First-principles data

compound  symmetry  system  functional  remark  heat of formation [eV/atom]
V$_{2}$AgO$_{6}$  P-1, No. 2  -  TM  doubtful: it includes the strain energy of another functional's geometry  -1.8
Sc$_{2}$InS  R3m, No. 160  -  r²SCAN  -  -1.3
SrHOI  C2/m  -  PBEsol  -  -2.0
MgCu$_{2}$SiTe$_{4}$  Amm2, No. 38  -  optPBE-vdW  doubtful: it includes the strain energy of another functional's geometry  -0.2
Al$_{5}$PAs$_{3}$Sb  C222, No. 21  C2 order with 40% unlike pairs  r²SCAN  -  -0.6
InScBrI$_{3}$  P1, No. 1  -  optB88-vdW  doubtful: it includes the strain energy of another functional's geometry  -1.6
IrNi3Si2  P-6m2  -  rSCAN  doubtful: it includes the strain energy of another functional's geometry  -0.4
InAs$_{2}$Al$_{2}$P$_{5}$  C222$_{1}$, No. 20  -  PBEsol  -  -0.1
PbTa2O6  P4/mmm  -  PBEsol  -  -2.6
Cs$_{2}$Sr$_{2}$AsSb  P4mm, No. 99  -  SCAN+rVV10  doubtful: it includes the strain energy of another functional's geometry  -0.9
TaPt  Pmma, No. 51  -  HSE06  -  -0.7
GeSeS  P4/mbm, No. 127  -  LDA  doubtful: it includes the strain energy of another functional's geometry  -0.1